Calculated properties

With scalar-relativistic r²SCAN, we obtain for an isolated pair of neutral Ar and Sc atoms (lowest electronic state found) a relative energy E<sub>rel</sub> of the second-lowest vs. the lowest electronic configuration found at 0.25 Å of 0.02 eV, a relative energy E<sub>rel</sub> of the second-lowest vs. the lowest electronic configuration found at 0.4 Å of 0.63 eV, a relative energy E<sub>rel</sub> of the second-lowest vs. the lowest electronic configuration found at 0.45 Å of 0.07 eV, a relative energy E<sub>rel</sub> of the second-lowest vs. the lowest electronic configuration found at 0.7 Å of 0.16 eV, a relative energy E<sub>rel</sub> of the second-lowest vs. the lowest electronic configuration found at 0.8 Å of 0.92 eV and a relative energy E<sub>rel</sub> of the second-lowest vs. the lowest electronic configuration found at 0.9 Å of 0.80 eV.

Calculations on an isolated neutral Fe–Pb atom pair (lowest electronic state found) with scalar-relativistic r²SCAN yield a relative energy E<sub>rel</sub> of the second-lowest vs. the lowest electronic configuration found at 0.35 Å of 0.10 eV, a relative energy E<sub>rel</sub> of the second-lowest vs. the lowest electronic configuration found at 0.4 Å of 0.05 eV, a relative energy E<sub>rel</sub> of the second-lowest vs. the lowest electronic configuration found at 0.45 Å of 0.85 eV, a relative energy E<sub>rel</sub> of the second-lowest vs. the lowest electronic configuration found at 0.7 Å of 0.29 eV, a relative energy E<sub>rel</sub> of the second-lowest vs. the lowest electronic configuration found at 0.8 Å of 0.97 eV and a relative energy E<sub>rel</sub> of the second-lowest vs. the lowest electronic configuration found at 0.9 Å of 0.49 eV.

With scalar-relativistic r²SCAN, we obtain for an isolated pair of neutral S and Ti atoms (lowest electronic state found) a relative energy E<sub>rel</sub> of the second-lowest vs. the lowest electronic configuration found at 0.2 Å of 0.65 eV, a relative energy E<sub>rel</sub> of the second-lowest vs. the lowest electronic configuration found at 0.25 Å of 0.74 eV, a relative energy E<sub>rel</sub> of the second-lowest vs. the lowest electronic configuration found at 0.3 Å of 0.79 eV, a relative energy E<sub>rel</sub> of the second-lowest vs. the lowest electronic configuration found at 0.35 Å of 0.02 eV, a relative energy E<sub>rel</sub> of the second-lowest vs. the lowest electronic configuration found at 0.4 Å of 0.56 eV and a relative energy E<sub>rel</sub> of the second-lowest vs. the lowest electronic configuration found at 0.45 Å of 0.75 eV.

With scalar-relativistic r²SCAN, we obtain for an isolated neutral Ge–Au atom pair (lowest electronic state found) a relative energy E<sub>rel</sub> of the second-lowest vs. the lowest electronic configuration found at 0.35 Å of 0.52 eV, a relative energy E<sub>rel</sub> of the second-lowest vs. the lowest electronic configuration found at 0.4 Å of 0.77 eV, a relative energy E<sub>rel</sub> of the second-lowest vs. the lowest electronic configuration found at 1 Å of 0.65 eV, a relative energy E<sub>rel</sub> of the second-lowest vs. the lowest electronic configuration found at 1.1 Å of 0.77 eV, a relative energy E<sub>rel</sub> of the second-lowest vs. the lowest electronic configuration found at 1.2 Å of 0.12 eV and a relative energy E<sub>rel</sub> of the second-lowest vs. the lowest electronic configuration found at 1.3 Å of 0.63 eV.